DFT results

When Al2CuO2S2 (Imma) (+1.5% uniaxial strain along [010], other dimensions held) is calculated with SevenNet-l3i5 (machine-learned potential), the E(ε) − E(0) is 0.946 meV/atom and the longitudinal stress in uniaxial tension (+) or compression (−) is 1.542 GPa.
We ran PW91 on a freestanding sheet of SSe3W2 (+3% uniaxial strain in its plane, at right angles to a shortest lattice vector, other dimensions held) (remark: doubtful) and found that its electron affinity (EA) is 3.8 eV.
When Co2P (Fm-3m) (on the lattice of Ir2P) is calculated with PBEsol, the net magnetization is 0.0 Bohr magnetons per atom.
When BaSnS2 (R-3m) is calculated with LDA (remark: without LO-TO splitting), the ω_max(Γ) is 236 cm-1.